formula	symmetry	system	functional	remark	result	measured
MnRu₃	P4/mmm, #123	-	PBEsol	doubtful	formation energy from the elements 0.11 eV atom⁻¹	-
Co2NiSi6	I4/mmm	+1% uniaxial strain along [100]	MACE-MPA-0 (machine-learned potential)	-	softest optical mode frequency at q = 0 (negative if unstable) 133.0 cm^-1	-
rock-salt GaN	Fm-3m	-	PBE0@PBE	-	calculated minimum direct band gap 4.585 eV	GaN (P63mc): band gap = 3.5 eV (bulk)
NPSc₂	P4/mmm, #123	-	MACE-MPA-0 (machine-learned potential)	-	C44 68.34 GPa; isotropic Poisson ratio (VRH) 0.231; polycrystalline P-wave velocity 8.251 km/s; polycrystalline shear wave velocity 4.879 km/s; elastic Debye temperature θD 646.6 K	-